orthorhombic Ti-Au-In compound Ti$_2$Au$_3$In$_3$ (space group No. 38), at 6 GPa by PBEsol → volume per atom 17.5 Å³ per atom